InGaZnO4 (amorphous), Zn atom (bonded to 5 O; 2.66 Å from the defect) at interstitial H (charge +1; as a hydroxyl; nearest metals Ga at 2.5 Å, Zn at 2.5 Å, Zn at 2.7 Å, Ga at 2.8 Å and Ga at 3.0 Å)
functional: DFT (r2SCAN)
remark: not checked against measurements; a learned potential made the glass; includes a lasting rearrangement of the glass; without the cell's charged background, about 0.2 eV higher per unit of positive charge; with the core hole its sign may differ
Zn 1s XPS binding energy shift (initial-state approximation) referenced to the mean of all Zn sites in the defect-free film: -0.23 eV
Zn 1s binding energy shift in the initial-state approximation, relative to the same atom without the defect: 0.18 eV

amorphous phase of In-Ga-Zn-O with 1:3:6 cation stoichiometry, Zn atom (bonded to 4 O; 3.99 Å from the defect) at interstitial H (charge -1; as a hydroxyl; nearest metals Ga at 2.4 Å, Zn at 2.5 Å, Zn at 2.6 Å, Zn at 2.7 Å and Ga at 2.9 Å)
functional: DFT (r2SCAN)
remark: not checked against measurements; a learned potential made the glass; metals trap two of the electrons, and in HSE06 such forms are almost never as stable as charge +1; includes a lasting rearrangement of the glass; without the cell's charged background, about 0.2 eV higher per unit of positive charge; with the core hole its sign may differ
Zn 1s XPS binding energy shift (initial-state approximation) referenced to the mean of all Zn sites in the defect-free film: -0.27 eV
Zn 1s binding energy shift in the initial-state approximation, relative to the same atom without the defect: -0.19 eV